DFT results

With DFT (PBEsol), we obtain for AlVCu2O4 in P-3m1, trigonal (remark: doubtful) a mean atomic volume of 9.9 Å^3/atom. With DFT (PBEsol), we obtain for Ag2SmGe2 in I4/mmm, tetragonal ((001) biaxial strain, ε = +1%) a density of states within about 0.2 eV of the Fermi energy of 2.369 states/eV per atom, a spin polarization near the Fermi level of 88.18 %, a highest spin magnetic moment among all atomic sites of 5.428 μB, an energy relative to the unstrained structure of 1.136 meV atom⁻¹ and a mean biaxial stress (tension positive) of 1.087 GPa.